Compound	System	Functional	Remark	Result
amorphous SiO2 film surface with an areal OH density of 4.1/nm²	reaction [C2H3O2]* + HfI4 → I* + [C2H3O2]HfI3 at a full inhibitor layer of acetic acid (bound by AcOH + OH* → C2H3O2* + H2O; 3.4 per nm²), less one molecule per cell,, 1.45 nm² of surface per supercell	ωB97M-V//r²SCAN+rVV10	not checked against measurements; one patch of a glass that a learned potential made; the slab has a lower form	TS energy relative to separated reactants 0.10 eV; reaction barrier from the adsorbed state 1.68 eV; ΔE_rxn (separated reactants → separated products) 0.25 eV
clean (0001) surface of ruthenium	reaction Ru(EtCp)2 → C14H17Ru* + H* (by C-H scission; Ru(EtCp)2 = bis(ethylcyclopentadienyl)ruthenium) at a full inhibitor layer of ethanol (bound by EtOH → C2H5O* + ½ H2; 5.7 per nm²), 1.57 nm² of surface per supercell	optB88-vdW//r²SCAN+rVV10	not checked against measurements; the inhibitors move aside, over an unknown barrier	TS energy relative to separated reactants 0.88 eV; reaction barrier from the adsorbed state 1.74 eV; transition-state energy difference between the inhibited and uninhibited surfaces (inhibited − uninhibited, each at its best site) 2.56 eV; reaction energy to the adsorbed products, relative to the separated reactants 0.04 eV